Computed values

We ran HSE06 on a W dopant on a Ti site (W_Ti) in monoclinic Nb5Ti [C2/m] (1 in 4) and found that its substitutional energy is -0.26 eV.
When a Ta dopant on a Pb site (Ta_Pb) in rocksalt PbSe (1 in 16) is calculated with r²SCAN, the substitutional energy is 2.62 eV.
We ran HSE06 on the (10-10) surface of hexagonal InPdPtLa [P63mc] (8.0 Å film) and found that its theoretical bandgap energy is 0.00 eV.
We ran SOGGA11 on Zn substituting for Al (14-fold site) in IrCuAl2 [Cmme] (1 in 24) and found that its N(E) within ~0.4 eV of EF is 0.062 states/eV per atom.
We ran BLYP on tetragonal In8RhSc2 [P4/mmm] and found that its N(E) within ~0.4 eV of EF is 0.399 states/eV per atom.
When a Nb dopant on a Ti site (Nb_Ti) (next to 6 Ge) in hexagonal Ti3SiGe2 [P63/mmc] (1 in 18) is calculated with PBEsol, the substitutional energy is 0.58 eV.
We ran PBEsol on a Sn dopant on a Sb site (Sn_Sb) (site 6 of 8) in triclinic Al3Ga3In2Sb8 [P1] (1 in 16) and found that its substitutional energy is 0.53 eV.
When a Sn dopant on a Si site (Sn_Si) (4-fold site) in rhombohedral PdCoGe2Si2 [R3m] (1 in 8) is calculated with optB86b-vdW, the N(E) within ~0.4 eV of EF is 0.342 states/eV per atom.
We ran PBEsol+DMFT on a (110) film of FeIr4Zn (about 8 Å thick) (remark: not the ground state) and found that its largest persistent d-electron local moment in the paramagnet is 2.192 Bohr magnetons and its maximum instantaneous local moment of a d shell is 2.598 Bohr magnetons.
We ran r²SCAN on trigonal AlMo2WN4 [P3m1] and found that its formation energy from the elements is -0.49 eV per atom.
We ran r²SCAN on the (110) surface of monoclinic PdCsBr3 [C2/c] (12.7 Å film) and found that its EA is 4.08 eV.
We ran PBEsol on a B dopant on a C site (B_C) (site 3 of 3) in orthorhombic Si6C5Ge [C222] (1 in 20) and found that its substitutional energy is 0.58 eV.
When tetragonal IrSrGe3 [I4mm] is calculated with HSE06, the theoretical bandgap energy is 0.00 eV.
We ran HSE06+D3(BJ) on W3S4Te2 [Cm] and found that its theoretical largest Eg near the Fermi energy is 1.302 eV and its theoretical HOMO-LUMO energy gap ΔEHL is 1.302 eV.
When the (001) surface of cubic SiN2 [Pa-3] (4.4 Å film) is calculated with r²SCAN, the surface formation energy is 2.35 J/m².
We ran r²SCAN on a slab cut parallel to the (010) plane of Ag3O4 (about 9 Å thick, with C for the outermost O) and found that its workfunction is 4.49 eV.
When a free-standing 2D crystal of Mo4Te5Se2S is calculated with WC (remark: doubtful: it includes the strain energy of another functional's geometry), the mixing energy relative to isostructural Mo2SeS3 and Mo2Te3Se sheets is -2.707 meV atom⁻¹.
When orthorhombic Ru2Co3Ir4 [Imm2] is calculated with PET-OMat-S (machine-learned potential), the bulk modulus K is 226 GPa.
We ran LAK on K2TlFeO4 [I-4] (remark: not the ground state) and found that its theoretical largest Eg near the Fermi energy is 0.814 eV and its theoretical HOMO-LUMO energy gap ΔEHL is 0.814 eV.
When the (110) surface of tetragonal Fe4Mo [I4/m] (9.0 Å film) is calculated with EAM (force field), the surface formation energy is 1.76 J/m².
When a neutral Ga vacancy (site 4 of 4) in Ga2BP3 [P3m1] (48-atom cell, from the pure elements) is calculated with HSE06 (remark: doubtful: it includes the strain energy of another functional's geometry), the formation energy is 4.18 eV.
We ran r²SCAN on a neutral Ca monovacancy (V_Ca) in rhombohedral ZnPd3Ca2 [R-3m] (24-atom cell) and found that its N(E) within ~0.4 eV of EF is 0.329 states/eV per atom.
We ran HSEsol on the (10-10) surface of hexagonal OsScGe [P-62m] (18.0 Å film) and found that its N(E) within ~0.2 eV of EF is 0.195 states/eV per atom.
We ran TASK on the (0001) surface of Rh3Pt [P63/mmc] (4.4 Å film) and found that its workfunction is 4.92 eV.
When a Ti dopant on a vanadium site (Ti_V) (site 1 of 2) in tetragonal Rh5MoV4 [P4/mmm] (25% Ti) is calculated with HSE06, the N(E) within ~0.4 eV of EF is 0.746 states/eV per atom.
When a Hf dopant on a Ti site (Hf_Ti) in tetragonal Al5RuTi [P4/mmm] (1 in 4) is calculated with r2SCAN-L, the N(E) within ~0.4 eV of EF is 0.408 states/eV per atom.
We ran r²SCAN on a neutral Y vacancy in YCuSi [P63/mmc] (24-atom cell, from the pure elements) and found that its formation energy is 4.67 eV.
We ran r²SCAN on monoclinic OsSbTe [P21/c] and found that its formation energy from the elements is -0.13 eV per atom.
We ran r²SCAN on InAlGa2As2P2 [Pm] and found that its mixing enthalpy with respect to Pmm2 InGa3As2P2 and Pmm2 InAl3As2P2 is 0.506 meV atom⁻¹.
When a neutral Pd-on-Co antisite defect (Pd_Co) in tetragonal PdCoLa2C [P4/mmm] (30-atom cell, from the pure elements) is calculated with MACE-MPA-0 (machine-learned potential), the formation energy is 0.39 eV.
When orthorhombic AlMoGe [Fmm2] is calculated with optB88-vdW, the N(E) within ~0.4 eV of EF is 0.627 states/eV per atom.
We ran BEEF-vdW on Ba3NiSb2O9 [P-3m1] and found that its maximum site-projected spin moment is 1.595 Bohr magnetons.